DFT results

| crystal | case | functional | remark | mean Born effective charge of Ba along a [e] | mean Born effective charge of Ba along b [e] | mean Born effective charge of Ba along c [e] | mean Born effective charge of Bi along a [e] | mean Born effective charge of Bi along b [e] | mean Born effective charge of Bi along c [e] |
|---|---|---|---|---|---|---|---|---|---|
| perovskite BaZrO3 with 1 Bi and 1 Li both substituting for Ba per 8 formula units | lowest arrangement found, stress-free, space group P4mm, pseudocubic axes a ≤ b ≤ c | PBEsol on r2SCAN+rVV10 geometries | not checked against measurements | 2.80 | 2.80 | 2.61 | 4.24 | 4.24 | 2.97 |